DFT results

## BaSe2S (space group P-421m)
AMSET (r2SCAN's bands fitted to HSE06's, with spin-orbit coupling) results
share of polar phonons in the pure crystal's scattering of holes at 300 K: 96 %
ratio of the best axis's peak power factor with holes at 300 K by AMSET to the worst axis's at that doping: 10.3
peak power factor with holes at 300 K by AMSET along the best axis: 28.7 μW/(cm K²)
conductivity with 10¹⁹ holes per cm³ at 300 K by AMSET: 9 S/cm
mobility with 10¹⁹ holes per cm³ at 300 K by AMSET: 6 cm²/(V s)

## alpha-GeSe (space group Pnma)
HSE06 results
computed band gap: 1.1 eV
experiment: band gap = 1.16 eV (orthorhombic)

## K2O11Sb4 (space group C2/m), (31-1) surface
r2SCAN results
surface energy: 0.9 J/m²

## Cu4Si3Sr (space group P4/mmm), (112) surface
r2SCAN results
work function: 4.0 eV

## CuMg2InSe4 (space group Pmn21), (110) surface
r2SCAN results
surface energy: 0.4 J/m²

## Fe5Ir7 (space group I-4m2)
r2SCAN results
density: 16.75 g/cm³
energy above competing phases: 96 meV/atom
cohesive energy: 6.18 eV/atom
states at Fermi level: 0.85 per eV per atom

## ordered CaTe0.75S0.25 (space group P4/mmm), element: S
r2SCAN+rVV10, harmonic results
root-mean-square displacement of S along one axis at 298 K by r2SCAN: 0.119 Å

## AgBCd2S4 (space group Pmn2_1), temperature: 300, mass of: Cd, mass: 200.6
Boltzmann equation in r2SCAN, with Cd's mass set to 200.6 results
mean lattice thermal conductivity at 300 K by the Boltzmann equation in r2SCAN, with one element's mass changed: 1.44 W/(m K)
lattice thermal conductivity in its best direction at 300 K by the Boltzmann equation in r2SCAN, with one element's mass changed: 1.57 W/(m K)
lattice thermal conductivity in its worst direction at 300 K by the Boltzmann equation in r2SCAN, with one element's mass changed: 1.34 W/(m K)
ratio of the best direction's lattice thermal conductivity to the worst's at 300 K by the Boltzmann equation in r2SCAN, with one element's mass changed: 1.17
mean lattice thermal conductivity with one isotope of each element at 300 K by the Boltzmann equation in r2SCAN, with one element's mass changed: 1.45 W/(m K)
mean width of the phonons, as a share of their frequency, at 300 K by the Boltzmann equation in r2SCAN, with one element's mass changed: 2.71 %

## N3Sc2Ti2 (space group C2/m)
r2SCAN results
volume: 12 Å³ per atom

## CrO7P2 (space group P2_1)
r2SCAN, with HSE06's ε∞ results
highest vibration at Γ, with the longitudinal shift: 1261 cm⁻¹

## Cu2Li7N3 (space group R-3m), (11-20) surface
r2SCAN+rVV10 results
ionization potential: 2.3 eV

## CaY2Te4 (space group C2/m)
HSE06 results
volume: 35 Å³ per atom

## F6LiOs (space group R-3)
r2SCAN results
shear modulus: 19 GPa
Young's modulus: 43 GPa

## Bi4La2O9 (space group C2)
r2SCAN results
net magnetic moment: 0.0 μB per atom

## As2CuMn2O2Sr2 (space group I-4m2), (001) surface
r2SCAN results
surface energy: 1.1 J/m²

## FGe4Na5Nd4O16 (space group I-4)
DD-r2SCANH results
remark: 4f levels left out
excess of the least direct gap over the band gap by DD-r2SCANH: 0.00 eV

## Cs3O4Ta (space group Pmmn), non-spin-polarized
r2SCAN results
density: 5.28 g/cm³
cohesive energy: 5.10 eV/atom

## Rb2Te3 (space group Pnma), temperature: 600, bands: hse06, carriers: electrons, doping: 19
perturbation theory (r2SCAN) results
electronic permittivity, as AMSET was given it: 7.0

## BaFe2O4 (space group Cmc2_1), temperature: 300, grain: 50, mass of: Ba, mass: 55.9
Boltzmann equation in r2SCAN+U, with Ba's mass set to 55.9 results
remark: without scattering by spins
lattice thermal conductivity along b at 300 K by the Boltzmann equation in r2SCAN+U, with one element's mass changed: 2.39 W/(m K)
lattice thermal conductivity along c at 300 K by the Boltzmann equation in r2SCAN+U, with one element's mass changed: 2.79 W/(m K)
mean lattice thermal conductivity in grains of 50 nm at 300 K by the Boltzmann equation in r2SCAN+U, with one element's mass changed: 1.66 W/(m K)

## CaGeO5Sn (space group C2/c)
HSE06 results
computed band gap: 4.5 eV

## Cr3Si-type Nb3Sb, (221) surface
r2SCAN results
work function: 3.8 eV

## β-O5SV (space group Pnma)
r2SCAN+U, with HSE06's ε∞ results
highest vibration at Γ, with the longitudinal shift: 1261 cm⁻¹
largest principal refractive index: 1.89

## AlCMn2 (space group P6_3/mmc)
r2SCAN results
formation energy: -0.2 eV per atom

## Bi2O12S3 (space group C2/c)
r2SCAN results
volume: 14 Å³ per atom